With vdW-DF2, we obtain for ZnLa3O in Pm-3m (remark: without LO-TO splitting) a highest Γ-point phonon frequency of 346 cm⁻¹.